DFT results

At the HSE06 level, the barium metatitanate (001) surface (No. 12) (12.1 Å thin film) shows a mean nearest-neighbour (NN) spacing of 1.965 angstrom, a film thickness (nucleus to nucleus) of 10.68 angstrom and a minimum interatomic distance of 1.693 angstrom.
At the HSE06+D3 level, a two-dimensional crystal of ordered ZrSe1.5Te0.5 (No. 8) (number of layers: 1) shows a mean nearest-neighbour (NN) spacing of 2.715 angstrom, a distance between the outermost atomic planes of 3.391 angstrom, an a of 3.834 angstrom and a unit cell dimension b of 6.632 angstrom.